First-principles data

HfZrO4 (Pc), tungsten-aluminum pair (W_Hf–Al_Zr), polar orthorhombic phase, Hf and Zr in alternate (001) planes, charge -1, spin 1, about C1 symmetry, nucleus: Zr with 7 O at 2.04 to 2.28 Å, 3.46 Å from the atom with the most spin / HSE06 (remark: hardly checked against measurements for such a metal; the isotropic part lacks core polarization) / ⁹¹Zr dipolar hyperfine term T (A∥ = a_iso + 2T): -0.36 MHz
baddeleyite (ZrO2), nitrogen-fluorine pair (N_O–F_O), charge -1, spin 1/2, on the O site with 4 Zr at a mean 2.21 Å and the O site with 3 Zr at a mean 2.09 Å, about C1 symmetry, nucleus: Zr with 7 O at 2.08 to 2.26 Å, 3.24 Å from the atom with the most spin / r2SCAN on HSE06 geometries (remark: hardly checked against measurements for such a metal; the orbital term is left out, and may be large; the isotropic part lacks core polarization; in a test radical the isotropic part was over 25% off the all-electron value) / ⁹¹Zr dipolar hyperfine term T (A∥ = a_iso + 2T): -6.37 MHz
monoclinic HfO2 (P21/c), zirconium-lanthanum pair (Zr_Hf–La_Hf), charge +2, spin 3/2, about C1 symmetry, nucleus: Zr with 7 O at 2.05 to 2.19 Å, part of the defect, 7.86 Å from the atom with the most spin / DD-PBE0 on HSE06 geometries (remark: the isotropic part lacks core polarization) / ⁹¹Zr dipolar hyperfine term T (A∥ = a_iso + 2T): -0.23 MHz